Crystal, Case, Method, Remark, Bond length averaged over the stretching bonds [angstrom]
"SiO₂(101) (α-cristobalite, 4.9 single silanols/nm²)", "band of the C-C stretch of CH3 bonded to C (one mode per cell) at the reacting site after the step O-SiMe3* + AlMe2(OiPr) → O-AlMe(OiPr)* + SiMe4 (earlier: SiMe3(NMe2) binds at O-H and loses NMe2 as HNMe2), slab model with a cell area of 1.6 nm²", rev-vdW-DF2, the product may have lower forms, 1.524